Relaxed structures from a DFT study of the gas-phase reaction MoH2Cp2 + Si(NH2)(OSiH3)3 → MoH2(NH2)Cp + Si(OSiH3)3(cyclo[CHCHCHCHCH]); second reactant: a molecular model of an amino group on oxide, surface modeled: silicon oxynitride

They can include metastable forms and fragments. Learned potentials proposed many of the starting structures.

The reactants' complex (10 C, 23 H, 1 Mo, 1 N, 3 O and 4 Si atoms, singlet), relaxed in ωB97X-D3(BJ):
42
pbc="F F F"
Mo -0.031 -0.83 2.265
C -1.249 -2.621 1.455
H -2.297 -2.556 1.171
C -0.763 -2.974 2.743
H -1.377 -3.223 3.606
C 0.659 -2.938 2.715
H 1.321 -3.193 3.54
C 1.044 -2.569 1.383
H 2.065 -2.496 1.014
C -0.139 -2.366 0.599
H -0.189 -2.122 -0.46
C 1.87 0.286 1.959
H 2.75 -0.173 1.514
C 1.566 0.336 3.36
H 2.162 -0.072 4.174
C 0.363 1.087 3.498
H -0.141 1.313 4.435
C -0.073 1.486 2.207
H -0.966 2.067 1.988
C 0.851 0.994 1.24
H 0.832 1.198 0.173
H -1.578 -0.312 1.87
H -0.911 -0.85 3.683
N -1.878 0.342 -0.981
H -1.606 0.07 -0.042
H -2.861 0.24 -1.165
Si -0.769 0.523 -2.235
O 0.08 1.928 -2.143
Si -0.418 3.447 -1.75
H 0.51 4.411 -2.391
H -1.8 3.684 -2.242
H -0.384 3.633 -0.278
O 0.378 -0.636 -2.238
Si 2.017 -0.68 -2.292
H 2.608 0.176 -1.232
H 2.431 -2.086 -2.059
H 2.511 -0.226 -3.616
O -1.599 0.514 -3.635
Si -1.308 1.153 -5.12
H -0.029 0.63 -5.666
H -1.225 2.635 -5.034
H -2.429 0.771 -6.012
